We ran DFT-r2SCAN on an orthorhombic Ba5Nb2O10(110) slab in Cmc2_1 (outermost layer half a plane of Ba4O2, subsurface O, from the bulk band edges) and found that its electron affinity is 0.94 eV.
When a triclinic RbMnO2(110) slab in P-1 (outermost layer Rb, subsurface Rb, from the bulk band edges) is calculated with r²SCAN+U, the electron affinity is -0.36 eV.
When the (20-1) surface of Ag2In2Te3S in C2 (ending in Te over In, from the bulk band edges) is calculated with DFT-HSE06, the electron affinity is 4.51 eV.
When an orthorhombic lead zirconate(010) slab in Pbam (outermost layer half a plane of O, subsurface O, from the bulk band edges) is calculated with DFT-r2SCAN, the electron affinity is 2.60 eV.
When the (011) surface plane of parakeldyshite (Na2ZrSi2O7) (outermost layer Na, subsurface O, from the bulk band edges) is calculated with DFT-r2SCAN, the electron affinity is 0.96 eV.
We ran DFT-HSE06 on an orthorhombic ordered MgSe0.75S0.25(100) slab in Pmn2_1 (outermost layer Mg2Se2, subsurface Mg2SeS, from the bulk band edges) and found that its electron affinity is 3.13 eV.
We ran DFT-r2SCAN on an orthorhombic magnesium sulfate(100) slab in Pnma (outermost layer half a plane of Mg, subsurface 3 O, from the bulk band edges) and found that its electron affinity is 0.80 eV.
When the (010) surface plane of orthorhombic CoFeO(PO4) in Pnma (outermost layer half a plane of Co, subsurface O, from the bulk band edges) is calculated with r²SCAN+U, the electron affinity is 4.57 eV.
We ran DFT-HSE06 on a monoclinic MgHg2Te3(33-1) slab in Cc (outermost layer MgHg2Te3, subsurface MgHg2Te3, from the bulk band edges) and found that its electron affinity is 4.56 eV.
When the (14-50) surface of Bi3ScS6 in R-3 (ending in 3 S over Bi2S, from the bulk band edges) is calculated with r²SCAN+rVV10, the electron affinity is 3.78 eV.
When a monoclinic Ba2Pd(PO4)2(001) slab in C2/m (outermost layer O, subsurface O and Ba, from the bulk band edges) is calculated with DFT-HSE06, the electron affinity is 2.78 eV.
When a tetragonal Ag2MgSnSe4(001) slab in I-42m (outermost layer half a plane of Ag, subsurface 2 Se, from the bulk band edges) is calculated with r²SCAN+rVV10, the electron affinity is 4.81 eV.
When the (100) surface of Te2O5 in P21 (ending in O over O, from the bulk band edges) is calculated with DFT-r2SCAN, the electron affinity is 6.47 eV.
When a monoclinic Ba2MgO3(10-1) slab in C2/c (outermost layer BaMg, subsurface BaO2, from the bulk band edges) is calculated with DFT-HSE06, the electron affinity is -0.73 eV.
When a hexagonal cesium manganese iodide(10-10) slab in P6_3/mmc (outermost layer CsI, subsurface 2 I, from the bulk band edges) is calculated with r²SCAN+U+rVV10, the electron affinity is 2.03 eV.
When the (110) surface of AgZn2AlS4 in I-42m (ending in S over 2 Zn, from the bulk band edges) is calculated with DFT-r2SCAN, the electron affinity is 4.01 eV.
When the (001) surface of MgAl2TeSe3 in P1 (ending in half a plane of Al over 2 Se, from the bulk band edges) is calculated with DFT-HSE06, the electron affinity is 3.33 eV.
When a monoclinic CsI4(100) slab in P2_1/c (outermost layer half a plane of I, subsurface half a plane of I and I, from the bulk band edges) is calculated with r²SCAN+rVV10, the electron affinity is 4.22 eV.
When a monoclinic Cd2OS(30-1) slab in Cm (outermost layer OS (out of CdO2S2), subsurface 2 Cd, from the bulk band edges) is calculated with DFT-HSE06, the electron affinity is 5.34 eV.
When a trigonal SrCa2O3(10-11) slab in P-3m1 (outermost layer half a plane of Sr, subsurface O, from the bulk band edges) is calculated with DFT-r2SCAN, the electron affinity is -0.39 eV.
When an orthorhombic Gd2ZrO5(110) slab in Cmcm (outermost layer 2 O, subsurface O, from the bulk band edges) is calculated with DFT-HSE06, the electron affinity is 1.13 eV.
When an orthorhombic Sr2CaMoO6(001) slab in Pmmn (outermost layer half a plane of O, subsurface 2 Sr, from the bulk band edges) is calculated with DFT-HSE06, the electron affinity is 3.31 eV.
When a monoclinic Ba3SrCa2Te6(11-2) slab in C2/m (outermost layer Ba3SrCa2Te6, subsurface Ba3SrCa2Te6, from the bulk band edges) is calculated with r²SCAN+rVV10, the electron affinity is 2.74 eV.
When the (101) surface of LaBO3 in Pnma (ending in 2 O over La, from the bulk band edges) is calculated with DFT-r2SCAN, the electron affinity is 0.63 eV.